Calculated properties

When an O atom (neighbours Ga at 1.83 Å (which has 4 O), Zn at 1.90 Å (3 O), In at 2.08 Å (6 O); 2.93 Å from the defect) at an O vacancy (charge 0; the missing O was bonded to 2 Ga and 2 Zn; nearest metals Ga at 1.5 Å, Ga at 1.6 Å, Zn at 2.5 Å, Zn at 3.3 Å and Zn at 3.6 Å) in low-density a-InGaZnO4 (ρ = 5.24 g/cm³) is calculated with HSE06 ΔSCF on r²SCAN geometries (remark: not checked against measurements; a learned potential made the glass), the O 1s core-level binding energy shift relative to the O average in the defect-free film is -0.61 eV.
When a surface O atom (bonded to 2 La, and to Zr of the adsorbate; level with the adsorbate-free surface's top heavy atom) beside the adsorbed product of the step O-H* + ZrCp(NMe2)3 → O-Zr(C5H5)(NMe2)2* + HNMe2 on (0001)-oriented hexagonal La2O3 with a hydroxylated surface carrying 10.0 OH sites per nm² (coverage 0.83 × 10¹⁴ cm⁻²) is calculated with PBEsol ΔSCF on r²SCAN+rVV10 geometries (remark: its lab check passed, but had no case like this; one of several forms of this termination; the surface is metastable, as it has a lower form; the substrate's O line converged slowly; the product may have lower forms; a little less sure, as it converged slowly), the O 1s binding energy shift relative to the substrate peak is 0.54 eV.
When Rh on Hf's site in monoclinic HfO2 in P21/c (charge -1, atom: O with 3 Hf at 2.06 to 2.11 Å, 2.8 Å from the defect) is calculated with HSE06 ΔSCF on r²SCAN geometries (remark: such values missed their lab check), the O 1s core-level shift relative to the same site in the perfect crystal is -0.95 eV and the O 1s core-level shift with respect to the site-averaged pristine bulk value is -0.69 eV.
We ran HSE06 ΔSCF on an O atom (bonded to 2 Si at 1.57 to 1.81 Å with an angle of 153°; 0.0 Å from the defect's centre; 3.1 Å into the amorphous SiO2 from the interface) at an O dangling bond (backed by one Si) (charge -1; 3.1 Å into the amorphous SiO2 from the interface) in a stack of SiO2-covered Si(001) (model #4) (remark: atoms' shifts narrowly missed their lab check; one small model of the interface) and found that its core-level shift (CLS) of O 1s from its mean binding energy inside the pristine (defect-free) amorphous SiO2 is -2.52 eV.
When an O atom (bonded to 1 Ti at 2.08 Å and 3 Hf at 2.19 to 2.25 Å; 2.8 Å from the defect's centre; 2.1 Å into the monoclinic HfO2(010) from the electrode's outer plane) at an O vacancy (2.0 Å into the monoclinic HfO2(010) from the electrode's outer plane) in a stack of monoclinic HfO2(010) between TiN(001) electrodes with 3.7 more O per nm² is calculated with PBEsol ΔSCF on r²SCAN geometries (remark: atoms' shifts narrowly missed their lab check; one small model of the interface; includes a wider rearrangement of the stack; atoms move off their sites; the defect has rebonded away from its first site; the shift's zero is unsure by a few tenths of an eV), the O 1s binding energy shift referenced to the average in defect-free monoclinic HfO2(010) at 3–5.5 Å from the metal is -0.14 eV, the initial-state term of ΔEB(O 1s) relative to the mean EB at 3–5.5 Å from the metal in defect-free monoclinic HfO2(010) is 0.25 eV and the final-state part of the O 1s CLS vs. the mean line in pristine m-HfO2(010) at 3–5.5 Å from the metal is -0.39 eV.
We ran RPBE ΔSCF on r²SCAN+rVV10 geometries on an O atom (bonded to H and C, and to Al of the surface) of intact adsorbed acetic acid on clean Al(111) surface (coverage 0.91 × 10¹⁴ cm⁻²) (remark: not checked against measurements) and found that its oxygen 1s binding energy plus the work function of the adsorbate-free surface, relative to the 1s binding energy of oxygen bonded to hydrogen and carbon in AcOH vapor is -3.01 eV.
We ran HSE06 ΔSCF on r²SCAN geometries on a carbon interstitial (C_i) in monoclinic ZrO2 (charge +4, atom: O with 1 C at 1.29 Å and 3 Zr at 2.28 to 2.39 Å, 1.3 Å from the defect) (remark: such values missed their lab check) and found that its O 1s core-level shift relative to the same site in the perfect crystal is 4.47 eV and its O 1s core-level shift with respect to the site-averaged pristine bulk value is 4.22 eV.
When a native oxygen interstitial adjacent to a tin atom occupying a gallium lattice site (O_i–Sn_Ga) in monoclinic Ga2O3 (charge -1, on the O site with 3 Ga at 1.84 to 1.94 Å and the Ga site with 6 O at 1.94 to 2.07 Å, atom: O with 2 Ga at 1.95 to 2.00 Å, 1 Sn at 2.07 Å and 3 O at 2.36 to 2.54 Å, part of the defect) is calculated with r²SCAN ΔSCF (remark: such values missed their lab check), the O 1s core-level shift with respect to the site-averaged pristine bulk value is -1.71 eV, the initial-state component of the O 1s XPS chemical shift, referenced to the mean of all oxygen sites in the defect-free crystal is -1.45 eV and the ΔEB(O 1s) due to final-state effects (vs. site-averaged O in the pristine host) is -0.26 eV.
We ran r²SCAN ΔSCF on a hydroxyl's O at interstitial H (charge -1; with two electrons trapped on metals) in amorphous indium-gallium oxide (1:5 In:Ga) (remark: a learned potential made the glass; without the cell's charged background, about 0.2 eV higher per unit of positive charge; some sites include a lasting rearrangement of the glass; most sites are probably less stable than at charge +1) and found that its avg. ΔBE(O 1s) (8 sites, vs. mean O BE of the defect-free film) is 0.53 eV, its O 1s core-level binding energy shift relative to the O average in the defect-free film (minimum over 8 sites) is 0.22 eV and its highest of 8 site-resolved oxygen 1s binding-energy shifts, with the oxygen mean in the defect-free film taken as zero is 1.32 eV.
When an O atom (in C8H10ORu; bonded to C, and to Ru of the surface) of reacted RuCpEt(CO)2 (split into C8H10ORu (on Ru) and CO (on Ru)) on clean Ru(0001) surface (coverage 0.99 × 10¹⁴ cm⁻²) is calculated with PBEsol ΔSCF on r²SCAN+rVV10 geometries (remark: not checked against measurements; other products may be lower), the core-level O 1s binding-energy shift (relative to O bonded to C in gaseous RuCpEt(CO)2, after adding the adsorbate-free surface's work function) is -2.17 eV.
When an oxygen interstitial adjacent to nitrogen at a substitutional site (O_i–N_Si) in diamond cubic Si (charge -1, atom: O with 2 Si at 1.62 to 1.64 Å, part of the defect) is calculated with r²SCAN ΔSCF (remark: such values missed their lab check; one k-point can split like atoms by about 0.3 eV), the O 1s core-level shift with respect to the oxygen interstitial in the 0 charge state is 0.00 eV, the initial-state O 1s binding-energy shift with respect to the O interstitial with charge 0 is 0.04 eV and the O 1s XPS shift due to final-state effects (referenced to interstitial oxygen in the 0 charge state) is -0.04 eV.
When an O atom (bonded to C, and to Ti of the surface) of intact adsorbed acetic acid on bare TiN(100) (coverage 0.86 per nm²) is calculated with r²SCAN ΔSCF on r²SCAN+rVV10 geometries (remark: not checked against measurements), the O 1s core-electron binding energy shift (ΔCEBE) relative to O bound to C in an isolated AcOH molecule once the adsorbate-free substrate's work function is added is -2.75 eV, the initial-state contribution to the O 1s core-level shift relative to O bonded to C in gas-phase AcOH, with the work function of the adsorbate-free surface added is 0.60 eV and the final-state contribution to the O 1s core-level shift relative to O bonded to C in gas-phase AcOH, with the work function of the adsorbate-free surface added is -3.35 eV.